CsIrF6 (space group #148) | DFT (r2SCAN) | atomic volume: 17.6 Å3/atom